Formula, Symmetry, System, Theory, Energy difference ΔE with respect to the unstrained lattice [meV/atom], Shearing stress [GPa]
Pd₃Ti₂, Cmcm, +3.6% shear strain between [010] and [001], SevenNet-l3i5 (machine-learned potential), -0.095, -0.062